Relaxed structures from a DFT study of Zr on Si's site at the 90° Shockley partial in Si (Fd-3m)

They can include metastable forms and reference structures, such as a clean host or a free molecule. Learned potentials proposed many of the starting structures, and made any amorphous part.

The defect in the dipole's cell (Si575Zr, charge +2), relaxed in r2SCAN:
576
Lattice="18.8433 -18.9121 -0.0004 21.0148 18.9121 -0.0003 0 0 15.3992" pbc="T T T"
Si 16.456 -12.984 0.049
Si 23.081 -12.993 0.047
Si 18.672 -12.202 0.042
Si 25.257 -12.161 0.037
Si 11.93 -9.844 0.036
Si 18.636 -9.839 -0.001
Si 14.167 -9.045 0.002
Si 30.726 5.801 0.048
Si 26.264 9.053 0.016
Si 21.788 9.848 0.003
Si 28.498 9.864 0.038
Si 15.164 12.173 0.027
Si 21.754 12.212 0.041
Si 17.341 13.003 0.037
Si 21.005 -16.152 0.104
Si 16.56 -15.346 0.089
Si 7.475 -6.651 0.056
Si 9.705 -5.784 0.051
Si 9.694 -3.369 0.071
Si 31.822 -2.947 0.077
Si 5.067 -2.749 0.112
Si 35.362 2.763 0.1
Si 8.649 2.895 0.131
Si 30.744 3.384 0.069
Si 4.343 3.565 0.105
Si 32.955 6.67 0.053
Si 23.97 12.998 0.053
Si 17.236 15.358 0.091
Si 23.867 15.36 0.095
Si 19.417 16.163 0.098
Si 37.944 -0.39 0.182
Si 2.479 0.402 0.194
Si 35.688 0.405 0.237
Si 4.736 -0.393 0.263
Si 31.519 -0.65 0.388
Si 9.089 0.618 0.536
Si 29.343 -0.69 1.235
Si 11.359 0.628 1.426
Si 15.743 -0.394 1.69
Si 30.729 -6.776 1.85
Si 26.37 -5.924 1.837
Si 26.425 -3.583 1.8
Si 13.146 -3.47 1.825
Si 19.889 -3.543 1.827
Si 28.641 -2.882 1.779
Si 22.127 -2.754 1.821
Si 15.445 -2.739 1.819
Si 22.432 -0.402 1.786
Si 18.005 0.394 1.754
Si 24.716 0.36 1.756
Si 18.291 2.744 1.817
Si 11.777 2.91 1.782
Si 20.528 3.547 1.834
Si 13.992 3.599 1.8
Si 14.053 5.938 1.84
Si 15.293 -9.833 1.931
Si 21.942 -9.847 1.919
Si 28.518 -9.797 1.861
Si 17.523 -9.055 1.918
Si 24.141 -9.042 1.906
Si 17.553 -6.69 1.876
Si 24.16 -6.697 1.866
Si 19.784 -5.906 1.867
Si 13.084 -5.85 1.881
Si 25.013 2.722 1.868
Si 27.327 3.484 1.889
Si 20.637 5.909 1.872
Si 27.365 5.871 1.918
Si 16.26 6.704 1.864
Si 22.87 6.697 1.885
Si 9.687 6.799 1.858
Si 16.281 9.05 1.903
Si 22.903 9.063 1.923
Si 11.901 9.818 1.858
Si 25.133 9.85 1.937
Si 18.478 9.854 1.916
Si 17.691 -16.141 2.024
Si 19.894 -15.352 2.021
Si 13.096 -13.007 1.983
Si 19.782 -12.994 1.973
Si 15.321 -12.205 1.968
Si 21.983 -12.203 1.965
Si 10.82 -9.015 1.962
Si 10.827 -6.613 1.963
Si 32.912 -5.977 1.96
Si 6.32 -5.884 1.987
Si 32.849 -3.646 2.036
Si 6.244 -3.512 2.024
Si 34.982 -2.752 2.025
Si 8.466 -2.648 2.032
Si 31.97 2.665 2.019
Si 5.439 2.766 2.041
Si 34.189 3.531 2.013
Si 7.57 3.659 2.043
Si 7.507 5.99 1.97
Si 29.622 6.644 1.968
Si 29.614 9.047 1.963
Si 18.439 12.211 1.958
Si 25.108 12.222 1.972
Si 20.64 13.003 1.971
Si 20.53 15.362 2.016
Si 22.731 16.152 2.027
Si 1.406 -0.399 2.112
Si 39.013 0.41 2.106
Si 34.625 -0.401 2.19
Si 5.805 0.419 2.212
Si 32.338 0.318 2.339
Si 8.085 -0.312 2.396
Zr 27.695 0.638 2.738
Si 12.374 -0.305 3.419
Si 14.667 0.407 3.592
Si 29.621 -3.73 3.732
Si 25.329 -2.877 3.731
Si 12.024 -2.645 3.743
Si 19.08 -0.402 3.684
Si 21.335 0.408 3.7
Si 15 2.751 3.718
Si 17.223 3.538 3.744
Si 10.775 3.757 3.733
Si 18.623 -9.853 3.85
Si 25.222 -9.827 3.838
Si 20.835 -9.073 3.839
Si 27.42 -9.05 3.787
Si 14.201 -6.653 3.811
Si 20.852 -6.722 3.799
Si 27.417 -6.73 3.77
Si 29.631 -6.037 3.762
Si 16.452 -5.896 3.797
Si 23.059 -5.945 3.789
Si 23.125 -3.608 3.756
Si 16.548 -3.534 3.751
Si 18.808 -2.752 3.75
Si 25.624 -0.587 3.756
Si 21.616 2.759 3.756
Si 23.88 3.544 3.772
Si 17.327 5.896 3.785
Si 23.979 5.91 3.806
Si 10.779 6.062 3.772
Si 12.998 6.744 3.768
Si 19.542 6.698 3.799
Si 26.228 6.685 3.833
Si 12.998 9.065 3.786
Si 19.573 9.059 3.838
Si 15.198 9.836 3.831
Si 16.554 -15.35 3.941
Si 16.449 -12.99 3.9
Si 23.08 -12.994 3.897
Si 18.664 -12.211 3.893
Si 25.256 -12.161 3.888
Si 11.946 -9.815 3.887
Si 14.18 -9.029 3.852
Si 7.477 -6.65 3.906
Si 9.707 -5.784 3.901
Si 9.695 -3.369 3.921
Si 31.734 -2.835 3.942
Si 28.544 2.802 3.916
Si 30.823 3.49 3.927
Si 30.766 5.871 3.907
Si 32.984 6.712 3.905
Si 26.261 9.066 3.857
Si 21.789 9.849 3.851
Si 28.499 9.864 3.889
Si 15.164 12.17 3.877
Si 21.755 12.212 3.89
Si 17.34 13.005 3.887
Si 23.971 12.999 3.902
Si 17.235 15.36 3.939
Si 23.869 15.36 3.945
Si 19.417 16.163 3.948
Si 21.005 -16.153 3.955
Si 5.069 -2.749 3.962
Si 37.941 -0.391 4.037
Si 2.479 0.401 4.044
Si 35.356 2.761 3.954
Si 8.649 2.895 3.981
Si 4.343 3.564 3.955
Si 4.737 -0.393 4.113
Si 35.684 0.406 4.096
Si 31.177 -0.553 4.266
Si 9.091 0.618 4.386
Si 28.779 -0.458 4.987
Si 11.361 0.627 5.275
Si 15.743 -0.394 5.541
Si 28.593 -2.779 5.569
Si 22.357 -0.39 5.643
Si 18.005 0.394 5.606
Si 24.593 0.4 5.601
Si 11.778 2.909 5.632
Si 13.993 3.598 5.65
Si 28.518 -9.797 5.711
Si 30.727 -6.777 5.694
Si 17.55 -6.691 5.729
Si 24.154 -6.705 5.72
Si 19.78 -5.908 5.721
Si 26.362 -5.941 5.696
Si 13.084 -5.849 5.732
Si 26.423 -3.608 5.656
Si 13.147 -3.47 5.676
Si 19.882 -3.546 5.685
Si 15.446 -2.74 5.671
Si 22.111 -2.747 5.678
Si 18.29 2.743 5.666
Si 24.982 2.746 5.686
Si 20.526 3.548 5.683
Si 27.266 3.559 5.734
Si 14.054 5.937 5.69
Si 20.636 5.909 5.721
Si 16.261 6.703 5.713
Si 22.869 6.698 5.735
Si 9.687 6.799 5.708
Si 11.901 9.818 5.707
Si 13.096 -13.002 5.837
Si 19.781 -12.996 5.824
Si 15.321 -12.204 5.822
Si 21.981 -12.205 5.817
Si 21.94 -9.85 5.771
Si 15.292 -9.832 5.783
Si 17.522 -9.056 5.771
Si 10.818 -9.012 5.815
Si 24.137 -9.048 5.76
Si 10.827 -6.611 5.816
Si 32.904 -5.959 5.792
Si 6.321 -5.884 5.837
Si 32.831 -3.62 5.847
Si 27.333 5.918 5.773
Si 7.507 5.99 5.82
Si 29.605 6.653 5.821
Si 16.282 9.048 5.751
Si 22.903 9.064 5.772
Si 29.614 9.051 5.819
Si 18.479 9.854 5.765
Si 25.133 9.851 5.788
Si 18.439 12.212 5.806
Si 25.109 12.222 5.822
Si 20.64 13.002 5.82
Si 17.691 -16.142 5.874
Si 19.893 -15.353 5.871
Si 6.245 -3.512 5.874
Si 34.972 -2.751 5.865
Si 8.467 -2.648 5.882
Si 31.973 2.682 5.883
Si 5.44 2.766 5.891
Si 34.192 3.537 5.872
Si 7.571 3.658 5.893
Si 20.53 15.361 5.865
Si 22.732 16.151 5.877
Si 1.407 -0.4 5.963
Si 34.567 -0.408 6.014
Si 39.014 0.409 5.956
Si 32.259 0.318 6.137
Si 5.807 0.419 6.061
Si 8.087 -0.312 6.246
Si 28.006 0.329 7.17
Si 12.375 -0.304 7.27
Si 14.668 0.407 7.444
Si 29.611 -3.69 7.514
Si 25.729 -0.396 7.462
Si 27.424 -9.052 7.639
Si 20.876 -6.693 7.649
Si 27.423 -6.733 7.62
Si 29.628 -6.006 7.588
Si 16.444 -5.903 7.649
Si 23.089 -5.893 7.638
Si 16.541 -3.54 7.605
Si 23.191 -3.536 7.601
Si 18.798 -2.755 7.606
Si 25.409 -2.744 7.564
Si 12.024 -2.644 7.593
Si 19.057 -0.401 7.55
Si 21.3 0.409 7.567
Si 28.393 2.656 7.609
Si 15 2.75 7.568
Si 21.609 2.76 7.609
Si 17.224 3.536 7.594
Si 23.873 3.547 7.613
Si 10.777 3.757 7.583
Si 17.328 5.893 7.634
Si 10.78 6.062 7.622
Si 12.999 6.743 7.618
Si 19.542 6.697 7.649
Si 12.998 9.065 7.633
Si 23.081 -12.994 7.748
Si 18.67 -12.203 7.743
Si 25.257 -12.161 7.738
Si 11.928 -9.842 7.738
Si 18.633 -9.841 7.701
Si 25.225 -9.827 7.689
Si 20.848 -9.053 7.69
Si 14.166 -9.045 7.703
Si 14.192 -6.665 7.662
Si 23.975 5.914 7.659
Si 26.218 6.71 7.692
Si 19.574 9.058 7.687
Si 26.253 9.082 7.719
Si 15.196 9.843 7.674
Si 21.79 9.848 7.701
Si 28.496 9.87 7.742
Si 15.159 12.181 7.712
Si 21.756 12.211 7.739
Si 17.338 13.006 7.733
Si 21.006 -16.153 7.804
Si 16.558 -15.347 7.792
Si 16.454 -12.986 7.751
Si 7.476 -6.647 7.758
Si 9.706 -5.781 7.753
Si 9.695 -3.368 7.772
Si 31.755 -2.87 7.789
Si 5.069 -2.749 7.811
Si 35.359 2.763 7.803
Si 8.65 2.895 7.831
Si 30.724 3.393 7.764
Si 4.344 3.564 7.805
Si 30.719 5.807 7.753
Si 32.95 6.673 7.754
Si 23.972 12.997 7.753
Si 17.23 15.361 7.782
Si 23.87 15.359 7.794
Si 19.413 16.162 7.794
Si 37.923 -0.393 7.874
Si 2.485 0.401 7.891
Si 35.655 0.4 7.919
Si 4.74 -0.394 7.962
Si 31.308 -0.588 8.16
Si 9.091 0.618 8.237
Si 29.035 -0.599 9.035
Si 11.361 0.627 9.126
Si 28.639 -2.879 9.448
Si 15.736 -0.395 9.399
Si 24.663 0.406 9.41
Si 30.724 -6.763 9.527
Si 26.366 -5.921 9.536
Si 26.428 -3.582 9.494
Si 13.144 -3.472 9.528
Si 19.893 -3.542 9.532
Si 15.442 -2.741 9.524
Si 22.127 -2.738 9.521
Si 22.404 -0.387 9.468
Si 17.994 0.395 9.469
Si 18.287 2.745 9.521
Si 24.977 2.75 9.533
Si 11.78 2.909 9.483
Si 20.523 3.549 9.536
Si 27.274 3.492 9.541
Si 13.994 3.597 9.501
Si 14.055 5.937 9.539
Si 11.899 9.828 9.548
Si 15.291 -9.835 9.632
Si 21.944 -9.845 9.619
Si 28.52 -9.799 9.561
Si 17.522 -9.054 9.62
Si 24.141 -9.039 9.607
Si 17.553 -6.69 9.578
Si 24.161 -6.694 9.566
Si 32.911 -5.975 9.643
Si 13.081 -5.852 9.583
Si 19.785 -5.903 9.569
Si 20.634 5.91 9.575
Si 27.34 5.873 9.595
Si 16.263 6.702 9.56
Si 22.866 6.699 9.587
Si 9.688 6.798 9.559
Si 16.283 9.047 9.593
Si 22.901 9.065 9.625
Si 18.48 9.852 9.614
Si 25.129 9.857 9.647
Si 17.694 -16.141 9.722
Si 19.895 -15.351 9.72
Si 13.091 -13.01 9.682
Si 19.784 -12.993 9.674
Si 15.317 -12.206 9.669
Si 21.984 -12.201 9.666
Si 10.814 -9.019 9.663
Si 10.825 -6.616 9.665
Si 6.319 -5.883 9.689
Si 32.844 -3.643 9.699
Si 6.244 -3.512 9.725
Si 34.978 -2.755 9.715
Si 8.466 -2.648 9.733
Si 31.958 2.668 9.717
Si 5.44 2.766 9.741
Si 34.18 3.53 9.713
Si 7.571 3.658 9.743
Si 7.508 5.99 9.67
Si 29.598 6.639 9.666
Si 29.61 9.042 9.666
Si 18.441 12.209 9.652
Si 25.106 12.226 9.678
Si 20.641 13 9.668
Si 20.531 15.359 9.71
Si 22.732 16.15 9.724
Si 1.407 -0.401 9.804
Si 39.013 0.409 9.789
Si 34.609 -0.407 9.878
Si 5.806 0.419 9.912
Si 32.325 0.324 10.026
Si 8.085 -0.312 10.096
Si 12.371 -0.305 11.123
Si 28.044 0.327 11.055
Si 25.758 -0.394 11.299
Si 14.664 0.407 11.299
Si 29.644 -3.734 11.403
Si 23.202 -3.529 11.446
Si 25.424 -2.739 11.414
Si 12.021 -2.646 11.444
Si 19.084 -0.4 11.394
Si 21.342 0.405 11.403
Si 15.001 2.751 11.421
Si 17.225 3.539 11.449
Si 10.776 3.757 11.432
Si 18.636 -9.839 11.549
Si 25.225 -9.825 11.536
Si 20.851 -9.049 11.538
Si 27.422 -9.047 11.486
Si 14.194 -6.665 11.511
Si 20.881 -6.689 11.497
Si 27.422 -6.726 11.464
Si 29.64 -6.04 11.45
Si 16.447 -5.901 11.498
Si 23.096 -5.887 11.485
Si 16.547 -3.538 11.453
Si 18.808 -2.752 11.452
Si 28.405 2.657 11.452
Si 21.615 2.758 11.459
Si 23.875 3.546 11.463
Si 17.327 5.898 11.487
Si 23.978 5.909 11.509
Si 10.78 6.061 11.472
Si 12.998 6.747 11.464
Si 19.543 6.696 11.504
Si 26.231 6.674 11.528
Si 12.997 9.07 11.477
Si 19.573 9.058 11.54
Si 15.201 9.829 11.52
Si 16.558 -15.345 11.639
Si 16.455 -12.984 11.598
Si 23.082 -12.993 11.597
Si 18.671 -12.201 11.591
Si 25.257 -12.16 11.587
Si 11.929 -9.844 11.586
Si 14.167 -9.045 11.552
Si 7.474 -6.652 11.608
Si 9.704 -5.785 11.602
Si 9.693 -3.371 11.622
Si 31.78 -2.892 11.645
Si 35.359 2.764 11.648
Si 30.733 3.389 11.61
Si 30.721 5.804 11.599
Si 32.951 6.671 11.602
Si 26.259 9.057 11.563
Si 21.789 9.845 11.556
Si 28.495 9.861 11.59
Si 15.171 12.16 11.556
Si 21.754 12.21 11.592
Si 17.343 13 11.581
Si 23.969 12.999 11.607
Si 17.241 15.354 11.627
Si 23.867 15.36 11.646
Si 19.421 16.161 11.64
Si 21.006 -16.152 11.653
Si 5.066 -2.748 11.662
Si 37.955 -0.391 11.721
Si 2.477 0.401 11.739
Si 8.649 2.895 11.681
Si 4.344 3.565 11.654
Si 4.734 -0.393 11.811
Si 35.706 0.409 11.766
Si 31.34 -0.611 12.014
Si 9.088 0.618 12.087
Si 29.067 -0.616 12.894
Si 11.357 0.628 12.977
Si 15.746 -0.395 13.246
Si 26.437 -3.582 13.345
Si 28.651 -2.89 13.313
Si 22.432 -0.39 13.32
Si 18.012 0.393 13.313
Si 24.699 0.403 13.265
Si 11.777 2.91 13.333
Si 13.991 3.601 13.35
Si 28.519 -9.798 13.409
Si 30.734 -6.781 13.388
Si 17.556 -6.689 13.427
Si 24.164 -6.692 13.414
Si 13.081 -5.853 13.431
Si 19.788 -5.901 13.417
Si 26.37 -5.922 13.387
Si 13.145 -3.472 13.376
Si 19.898 -3.54 13.379
Si 15.444 -2.74 13.37
Si 22.135 -2.738 13.368
Si 18.296 2.743 13.373
Si 24.985 2.746 13.382
Si 20.537 3.543 13.392
Si 27.281 3.473 13.398
Si 14.052 5.942 13.388
Si 20.64 5.905 13.428
Si 27.349 5.857 13.449
Si 16.259 6.706 13.414
Si 22.875 6.688 13.443
Si 9.687 6.798 13.407
Si 11.902 9.814 13.403
Si 13.095 -13.007 13.531
Si 19.784 -12.992 13.522
Si 15.321 -12.204 13.518
Si 21.984 -12.2 13.514
Si 15.293 -9.833 13.481
Si 21.945 -9.843 13.468
Si 17.524 -9.053 13.469
Si 10.814 -9.021 13.512
Si 24.142 -9.038 13.456
Si 10.825 -6.618 13.514
Si 32.927 -6.005 13.486
Si 6.318 -5.885 13.537
Si 32.878 -3.683 13.538
Si 7.507 5.99 13.519
Si 29.602 6.633 13.515
Si 29.611 9.038 13.514
Si 16.28 9.052 13.451
Si 22.905 9.057 13.479
Si 25.135 9.842 13.493
Si 18.478 9.854 13.466
Si 18.438 12.211 13.506
Si 25.108 12.217 13.526
Si 20.639 13.002 13.52
Si 17.693 -16.14 13.571
Si 19.895 -15.35 13.569
Si 6.242 -3.513 13.574
Si 34.997 -2.763 13.562
Si 8.464 -2.648 13.582
Si 39.015 0.411 13.65
Si 31.968 2.672 13.565
Si 5.439 2.766 13.59
Si 34.189 3.534 13.563
Si 7.57 3.658 13.592
Si 20.528 15.361 13.564
Si 22.73 16.153 13.576
Si 1.407 -0.398 13.66
Si 34.661 -0.41 13.708
Si 32.403 0.336 13.827
Si 5.803 0.419 13.761
Si 8.082 -0.313 13.945
Si 28.097 0.28 14.926
Si 12.373 -0.304 14.969
Si 14.666 0.409 15.142
Si 19.093 -0.404 15.245
Si 25.79 -0.409 15.167
Si 27.423 -9.049 15.336
Si 20.881 -6.69 15.347
Si 27.426 -6.729 15.315
Si 29.645 -6.043 15.305
Si 16.446 -5.902 15.346
Si 23.096 -5.891 15.335
Si 29.655 -3.733 15.27
Si 16.545 -3.539 15.3
Si 23.2 -3.532 15.296
Si 18.805 -2.755 15.298
Si 25.424 -2.748 15.266
Si 12.022 -2.645 15.292
Si 21.36 0.396 15.256
Si 28.425 2.637 15.319
Si 21.632 2.749 15.319
Si 14.999 2.753 15.267
Si 17.222 3.539 15.295
Si 23.904 3.525 15.327
Si 10.775 3.758 15.282
Si 17.326 5.897 15.335
Si 10.779 6.063 15.322
Si 12.998 6.745 15.318
Si 12.998 9.067 15.335
Si 25.225 -9.826 15.385
Si 20.851 -9.051 15.388
Si 14.193 -6.665 15.359
Si 23.99 5.896 15.369
Si 19.542 6.698 15.35
Si 26.242 6.664 15.383
Si 19.572 9.059 15.388
Si 15.198 9.838 15.381
